Computed values

- Al2GeO5 (Pnma), temperature: 300: Boltzmann equation in r2SCAN BTE-calculated mean phonon thermal conductivity κ_ph at 300 K using the r²SCAN functional 9.29 W/m·K, κ_lat along the lowest-conductivity axis (T = 300 K, r²SCAN) 6.00 W/m·K, κ_ph anisotropy ratio (max/min, 300 K, r2SCAN-BTE) 2.31, average phonon broadening relative to mode frequency at 300 K from the BTE with the r2SCAN functional 1.55 %, off-diagonal share of the lattice thermal conductivity at 300 K from r2SCAN Boltzmann transport 7.05 %
- Ta7O16(BO3) (Pm), temperature: 300: Boltzmann equation in r2SCAN BTE-calculated mean phonon thermal conductivity κ_ph at 300 K using the r²SCAN functional 3.52 W/m·K, κ_lat along the lowest-conductivity axis (T = 300 K, r²SCAN) 1.34 W/m·K, r2SCAN anisotropy ratio (max/min) of the lattice thermal conductivity κ_L at 300 K 5.6, mean relative phonon linewidth at 300 K (r2SCAN) 4.8 %, off-diagonal share of the lattice thermal conductivity at 300 K from r2SCAN Boltzmann transport 24.13 %
- AcAs (Fm-3m), temperature: 300: Boltzmann equation in r2SCAN+rVV10 BTE-calculated mean phonon thermal conductivity κ_ph at 300 K using the r²SCAN functional 11.44 W/m·K, minimum principal component of κ_ph(300 K) from the BTE at the r²SCAN level 11.44 W/m·K, κ_ph anisotropy ratio (max/min, 300 K, r2SCAN-BTE) 1.00, average phonon broadening relative to mode frequency at 300 K from the BTE with the r2SCAN functional 0.70 %, off-diagonal share of the lattice thermal conductivity at 300 K from r2SCAN Boltzmann transport 0.00 %
- BaThTe3 (Pnma), temperature: 300: Boltzmann equation in r2SCAN BTE-calculated mean phonon thermal conductivity κ_ph at 300 K using the r²SCAN functional 0.77 W/m·K, minimum principal component of κ_ph(300 K) from the BTE at the r²SCAN level 0.44 W/m·K, κ_ph anisotropy ratio (max/min, 300 K, r2SCAN-BTE) 3.12, average phonon broadening relative to mode frequency at 300 K from the BTE with the r2SCAN functional 2.30 %, off-diagonal share of the lattice thermal conductivity at 300 K from r2SCAN Boltzmann transport 13.00 %
- RaIn4Se7 (Pc), temperature: 300: Boltzmann equation in r2SCAN BTE-calculated mean phonon thermal conductivity κ_ph at 300 K using the r²SCAN functional 0.27 W/m·K, minimum principal component of κ_ph(300 K) from the BTE at the r²SCAN level 0.22 W/m·K, κ_ph anisotropy ratio (max/min, 300 K, r2SCAN-BTE) 1.44, mean relative phonon linewidth at 300 K (r2SCAN) 5.2 %, off-diagonal share of κ_lat at 300 K with the r2SCAN meta-GGA 49 %
- ZrSnO4 (Cmmm), temperature: 300, grain: 20: Boltzmann equation in r2SCAN BTE-calculated mean phonon thermal conductivity κ_ph at 300 K using the r²SCAN functional 22.35 W/m·K, minimum principal component of κ_ph(300 K) from the BTE at the r²SCAN level 18.20 W/m·K, κ_ph anisotropy ratio (max/min, 300 K, r2SCAN-BTE) 1.66, average phonon broadening relative to mode frequency at 300 K from the BTE with the r2SCAN functional 1.33 %, off-diagonal share of the lattice thermal conductivity at 300 K from r2SCAN Boltzmann transport 3.95 %, r²SCAN κ_l,avg at T = 300 K and grain size d = 20 nm 7.7 W/m·K
- MgZrN2 (P3m1), temperature: 300: Boltzmann equation in r2SCAN BTE-calculated mean phonon thermal conductivity κ_ph at 300 K using the r²SCAN functional 22.45 W/m·K, minimum principal component of κ_ph(300 K) from the BTE at the r²SCAN level 17.22 W/m·K, κ_ph anisotropy ratio (max/min, 300 K, r2SCAN-BTE) 1.46, mean relative phonon linewidth at 300 K (r2SCAN) 1.4 %, off-diagonal share of the lattice thermal conductivity at 300 K from r2SCAN Boltzmann transport 0.71 %
- ScRh(BO3)2 (R-3), temperature: 300, grain: 1000: Boltzmann equation in r2SCAN BTE-calculated mean phonon thermal conductivity κ_ph at 300 K using the r²SCAN functional 26.06 W/m·K, minimum principal component of κ_ph(300 K) from the BTE at the r²SCAN level 20.03 W/m·K, κ_ph anisotropy ratio (max/min, 300 K, r2SCAN-BTE) 1.45, average phonon broadening relative to mode frequency at 300 K from the BTE with the r2SCAN functional 0.81 %, off-diagonal share of the lattice thermal conductivity at 300 K from r2SCAN Boltzmann transport 1.05 %, direction-averaged κ_L (r2SCAN, phonon BTE, 300 K, grain size 1000 nm) 22.95 W/m·K
- TaBO4 (I41/amd), temperature: 300: Boltzmann equation in r2SCAN BTE-calculated mean phonon thermal conductivity κ_ph at 300 K using the r²SCAN functional 46.18 W/m·K, minimum principal component of κ_ph(300 K) from the BTE at the r²SCAN level 43.24 W/m·K, κ_ph anisotropy ratio (max/min, 300 K, r2SCAN-BTE) 1.20, average phonon broadening relative to mode frequency at 300 K from the BTE with the r2SCAN functional 0.65 %, off-diagonal share of the lattice thermal conductivity at 300 K from r2SCAN Boltzmann transport 0.98 %
- Cu3Au3Ta2Te8 (R3m), temperature: 300: Boltzmann equation in r2SCAN BTE-calculated mean phonon thermal conductivity κ_ph at 300 K using the r²SCAN functional 1.81 W/m·K, minimum principal component of κ_ph(300 K) from the BTE at the r²SCAN level 1.79 W/m·K, κ_ph anisotropy ratio (max/min, 300 K, r2SCAN-BTE) 1.03, average phonon broadening relative to mode frequency at 300 K from the BTE with the r2SCAN functional 2.62 %, off-diagonal share of the lattice thermal conductivity at 300 K from r2SCAN Boltzmann transport 2.83 %
- LaBiTh2O4 (P4/nmm), temperature: 300: Boltzmann equation in r2SCAN BTE-calculated mean phonon thermal conductivity κ_ph at 300 K using the r²SCAN functional 6.10 W/m·K, κ_lat along the lowest-conductivity axis (T = 300 K, r²SCAN) 2.43 W/m·K, r2SCAN anisotropy ratio (max/min) of the lattice thermal conductivity κ_L at 300 K 3.3, mean relative phonon linewidth at 300 K (r2SCAN) 2.0 %, off-diagonal share of the lattice thermal conductivity at 300 K from r2SCAN Boltzmann transport 3.61 %
- Ca2AgSc2Ge2O8(AsO4) (I41/acd), temperature: 300: Boltzmann equation in r2SCAN BTE-calculated mean phonon thermal conductivity κ_ph at 300 K using the r²SCAN functional 2.43 W/m·K, minimum principal component of κ_ph(300 K) from the BTE at the r²SCAN level 2.31 W/m·K, κ_ph anisotropy ratio (max/min, 300 K, r2SCAN-BTE) 1.16, mean relative phonon linewidth at 300 K (r2SCAN) 2.4 %, off-diagonal share of the lattice thermal conductivity at 300 K from r2SCAN Boltzmann transport 32.96 %
- KSi2As3 (C2/c), temperature: 300: Boltzmann equation in r2SCAN BTE-calculated mean phonon thermal conductivity κ_ph at 300 K using the r²SCAN functional 1.28 W/m·K, minimum principal component of κ_ph(300 K) from the BTE at the r²SCAN level 0.40 W/m·K, κ_ph anisotropy ratio (max/min, 300 K, r2SCAN-BTE) 4.30, mean relative phonon linewidth at 300 K (r2SCAN) 2.6 %, off-diagonal share of κ_lat at 300 K with the r2SCAN meta-GGA 24 %
- sulvanite-type Cu3VTe4 (P-43m), temperature: 300: Boltzmann equation in r2SCAN+rVV10 BTE-calculated mean phonon thermal conductivity κ_ph at 300 K using the r²SCAN functional 6.91 W/m·K, minimum principal component of κ_ph(300 K) from the BTE at the r²SCAN level 6.91 W/m·K, κ_ph anisotropy ratio (max/min, 300 K, r2SCAN-BTE) 1.00, average phonon broadening relative to mode frequency at 300 K from the BTE with the r2SCAN functional 0.75 %, off-diagonal share of the lattice thermal conductivity at 300 K from r2SCAN Boltzmann transport 0.74 %
- ordered BeGe0.5Si0.5N2 (Pmn21), temperature: 300: Boltzmann equation in r2SCAN BTE-calculated mean phonon thermal conductivity κ_ph at 300 K using the r²SCAN functional 80.37 W/m·K, κ_lat along the lowest-conductivity axis (T = 300 K, r²SCAN) 68.1 W/m·K, κ_ph anisotropy ratio (max/min, 300 K, r2SCAN-BTE) 1.34, average phonon broadening relative to mode frequency at 300 K from the BTE with the r2SCAN functional 0.21 %, off-diagonal share of the lattice thermal conductivity at 300 K from r2SCAN Boltzmann transport 0.25 %
- ordered In0.5Al0.5Sb (I-42d), temperature: 300, grain: 30: Boltzmann equation in r2SCAN+rVV10 BTE-calculated mean phonon thermal conductivity κ_ph at 300 K using the r²SCAN functional 14.50 W/m·K, minimum principal component of κ_ph(300 K) from the BTE at the r²SCAN level 13.52 W/m·K, κ_ph anisotropy ratio (max/min, 300 K, r2SCAN-BTE) 1.11, average phonon broadening relative to mode frequency at 300 K from the BTE with the r2SCAN functional 0.59 %, off-diagonal share of the lattice thermal conductivity at 300 K from r2SCAN Boltzmann transport 0.70 %, direction-averaged κ_L (r2SCAN, phonon BTE, 300 K, grain size 30 nm) 2.55 W/m·K